* C8H4Cu3IN8 in C2/m: r2SCAN+rVV10 shifted to the HSE06 gap long-wavelength refractive index 2.08, clamped-ion dielectric permittivity ε(∞) 4.32, n at 589 nm 2.17, birefringence Δn at long wavelengths 0.374, double refraction for 589 nm light 0.430, Vd 15
* monoclinic Ga₅Al₂ in C2/c: r2SCAN width of the photon-energy range with hyperbolic dispersion 0.00 eV, average imaginary part of the interband relative permittivity (800–2500 nm) 71
* rhombohedral BaAgAuZn in R3m: r2SCAN width of the photon-energy range with hyperbolic dispersion 0.00 eV, average imaginary part of the interband relative permittivity (800–2500 nm) 32
* tetragonal YPd₉In₂ in P4/mmm: r2SCAN ρ × λ (worst axis) 18.4 ×10⁻¹⁶ Ω m²